First-principles data

r²SCAN run on tantalum silicide (Ta3Si) (space group P4_2/n, No. 86), uniaxial [001] strain of -1.6% finished: density of states within about 0.4 eV of the Fermi level = 0.557 states/eV per atom, energy relative to the unstrained cell = 3.681 meV/atom, uniaxial stress, positive in tension = -4.262 GPa
GGA-PBEsol run on Ta2W3CrC6 (space group Cm) (remark: doubtful) finished: density of states within about 0.4 eV of the Fermi level = 0.449 states/eV per atom
GGA-PBE run on tantalum chromium nitride (TaCrN2) (space group P-6, No. 174) finished: density of states within about 0.4 eV of the Fermi level = 0.498 states/eV per atom, spin polarisation near the Fermi level = 62.91 %, largest spin moment on one atom = 1.506 μB
GGA-PBEsol run on Nb2TaN3 (space group P-6m2) (remark: doubtful) finished: density of states within about 0.4 eV of the Fermi level = 0.196 states/eV per atom
optB88-vdW run on calcium iridium oxide (Ca2IrO4) (space group Cmce, No. 64) finished: density of states within about 0.4 eV of the Fermi level = 0.502 states/eV per atom
DFT-LDA run on intermetallic Pd4Cu5Sn3 (space group P3m1, No. 156) finished: density of states within about 0.4 eV of the Fermi level = 0.333 states/eV per atom
r²SCAN run on tungsten titanium oxide (WTiO4) (space group Pmmm, No. 47) finished: density of states within about 0.4 eV of the Fermi level = 0.445 states/eV per atom
GGA-PBEsol run on intermetallic Fe2Ga (space group Cmmm, No. 65) finished: density of states within about 0.4 eV of the Fermi level = 0.860 states/eV per atom, largest spin moment on one atom = 1.952 μB
revPBE run on ordered W0.5Mo0.5Al5 (space group P312, No. 149), ε_biax = +2% in the (0001) plane finished: density of states within about 0.4 eV of the Fermi level = 0.201 states/eV per atom
WC run on TeSe3 (space group P4/mmm, No. 123) finished: density of states within about 0.4 eV of the Fermi level = 0.575 states/eV per atom
r2SCAN+rVV10 run on W2Hf2S3Te5 (space group Pm), on the lattice of W2Mo2S3Te5 finished: density of states within about 0.4 eV of the Fermi level = 0.625 states/eV per atom
WC run on C14 ScFe2 (space group P63/mmc), no spin finished: density of states within about 0.4 eV of the Fermi level = 1.501 states/eV per atom
rev-vdW-DF2 run on Ge2Si5C5 (space group P3m1), at 2 GPa finished: density of states within about 0.4 eV of the Fermi level = 0.209 states/eV per atom
optB88-vdW run on niobium tungsten tin sulfide (NbWSn2S8) (space group Cm, No. 8), uniaxial [100] strain of +1% finished: density of states within about 0.4 eV of the Fermi level = 0.375 states/eV per atom
rev-vdW-DF2 run on ordered W0.75Mo0.25S0.5Te1.5 (space group Pm, No. 6), uniaxial [100] strain of -3.6% finished: density of states within about 0.4 eV of the Fermi level = 0.264 states/eV per atom, energy relative to the unstrained cell = 13.83 meV/atom, uniaxial stress, positive in tension = -5.177 GPa
GGA-PBEsol run on magnesium copper cobalt oxide (Mg14CuCoO16) (space group P4/mmm, No. 123) (remark: doubtful) finished: density of states within about 0.4 eV of the Fermi level = 0.216 states/eV per atom, spin polarisation near the Fermi level = -43.95 %